The band of the Hf-N stretch of N bonded to two C and Hf (mixed with the skeletal bend at N bonded to two C and Hf; the 3rd highest in wavenumber of 3 such; one mode per cell) at the reacting site after the step O-H* + Hf(NEtMe)4 → O-Hf(NEtMe)3* + HNEtMe on a-SiO2 (4.1 OH/nm²) (computational cell 1.5 nm² in area) was studied in r²SCAN+rVV10 (remark: not checked against measurements; one small patch, and a learned potential made the glass; the product may have lower forms), where its absolute IR intensity A per cell (E-field perpendicular to the surface) equals 1.0 km/mol. Within LAK with a full core hole on r²SCAN geometries, an O atom (neighbours Ga at 1.92 Å (which has 4 O), Ga at 1.99 Å (5 O), In at 2.29 Å (5 O), In at 2.49 Å (5 O); 2.53 Å from the defect) at an O vacancy (charge +2; the missing O was bonded to 2 In and 2 Ga; nearest metals Ga at 2.1 Å, In at 2.3 Å, Ga at 2.4 Å, In at 2.7 Å and Ga at 3.3 Å) in a-InGaZnO (In:Ga:Zn = 2:3:1) (broadened by 1 eV, energy scale aligned to the experimental peak of ZnO) (remark: such values missed their lab check; a learned potential made the glass) is found to have an O K-edge XANES onset energy at σ = 0.25 Mb of 532.27 eV, a center of mass of the O K-edge XAS spectrum between 528 and 548 eV of 538.25 eV, an O K-edge XANES peak energy (peak 1 of 2) of 533.8 eV and an energy position of oxygen K-edge XANES peak 2 of 2 of 540.0 eV. Within HSE06, a Si atom (bonded to 2 O at 1.56 to 1.65 Å, 1 H at 1.81 Å and 1 C at 1.82 Å; 2.2 Å from the defect's centre; 0.8 Å into the amorphous SiO2 from the interface) at an O vacancy (charge +2; 0.6 Å into the amorphous SiO2 from the interface) in a stack of 4H-SiC(11-20)/SiO2 interface structure (remark: one small model of the interface) is found to have a ground-state intrinsic atomic orbital (IAO) charge on the silicon atom of 1.55 e. Within HSE06 on r²SCAN+rVV10 geometries, Hf0.25Zr0.75O2 (polar orthorhombic Pca2₁) doped with Y on 6.25% of the cation sublattice and charge-balanced by vacancies on 1.56% of O sites (zero stress, single Zr23Hf7Y2O63 SQS, homogeneous polarization switching via Pbcm, O ions crossing the cation planes) (remark: not checked against measurements) is found to have a polarization reversal barrier of 169.3 meV per formula unit. Within LAK on r²SCAN geometries, an O atom (bonded to 2 Ga and 1 Zn; 3.91 Å from the defect) at interstitial H (charge -1; as a hydroxyl; nearest metals Zn at 2.5 Å, In at 2.5 Å, Zn at 2.5 Å, In at 2.6 Å and Zn at 2.6 Å) in InGaZnO4 quenched into the amorphous state at 3 K ps⁻¹ (remark: such values missed their lab check; a learned potential made the glass; it may ionize in a larger cell; metals trap two of the electrons, and in HSE06 such forms are almost never as stable as charge +1; includes a lasting rearrangement of the glass; the sign means little, as η is near 1) is found to have a ¹⁷O NMR quadrupolar coupling parameter C_Q of 4.48 MHz. Within ωB97M-V//r²SCAN+rVV10, B2H6 adsorbed at the bare (001) face of monoclinic HfO2 (coverage 0.95 per nm², reacted: split into BH2 (on Hf and O) and BH4 (on Hf), 2 B-H bonds opened) (remark: not checked against measurements; the surface is metastable, as it has a lower form; other products may be lower) is found to have an adsorption energy of the reacted state relative to the gas-phase molecule (negative if exothermic) of -2.58 eV. The W_{Hf}–La_{Hf} center in ordered Hf0.5Zr0.5O2 [Pc] (polar orthorhombic phase, Hf and Zr in alternate (001) planes, charge -1, spin 1, about C1 symmetry, nucleus: La with 8 O at 2.23 to 2.92 Å, part of the defect, 3.68 Å from the atom with the most spin) was studied in r²SCAN on HSE06 geometries (remark: hardly checked against measurements for such a metal; the isotropic part lacks core polarization), where its A_iso(¹³⁹La) equals 1.23 MHz and its ¹³⁹La dipolar hyperfine term A_dip (A∥ = A_iso + 2A_dip) equals 0.58 MHz. the second transition state (TS2) of In–As bond oxidation by H2O2 in water, In(OH)2(H2O)–AsH2 InAs model cluster (2 further explicit waters, etchant at 1 mol/L, multistep oxidation; at this point: As-O forms, In-As breaks, O-O breaks and H transfer) was studied in ωB97M-V/SMD//B3LYP-D4 (remark: probably too high, as this functional overestimates saddles with a long O-O bond), where its Wiberg bond index (WBI) for the In-As bond to the departing group equals 0.53, its intrinsic atomic orbital (IAO) charge on the In center equals 1.41 e and its q_IAO(leaving As) equals -0.12 e.